First-principles data

compound; case; functional; remark; result
isolated Al adatom at the A-type step (square microfacet) of Co(0001); -; transition-state theory on RPBE; the same calculation in r2SCAN+rVV10 missed its lab check on barriers; "single-path rate of adatom descent at the step via the hopping mechanism at 25 °C 5700 s⁻¹; single-path rate of adatom descent at the step via the hopping mechanism at 100 °C 290000 s⁻¹; single-path rate of adatom descent at the step via the hopping mechanism at 250 °C 2.6e+07 s⁻¹; single-path rate of adatom descent at the step via the hopping mechanism at 400 °C 3.1e+08 s⁻¹"
SiH2I adsorbate on the Si termination of Mo3Si(110) with an existing PF3 adlayer (3.7 PF3 nm⁻²); lateral cell area: 1.35 nm²; r²SCAN+rVV10//rev-vdW-DF2; "the same calculation in rev-vdW-DF2 missed its lab check on clean surfaces; an adsorbed state may be short-lived"; adsorption energy relative to that on the clean surface (positive = destabilized) 0.20 eV